Computed values

1. single titanium adatom at the B-type step edge, with its triangular microfacet, on rhodium (111): transition-state theory on PBEsol (remark: the same calculation in r2SCAN+rVV10 missed its lab check on barriers; only a scale, as the barrier is under 3 kT) rate per path of hopping along the step's foot (400 °C) 9.4e+10 s⁻¹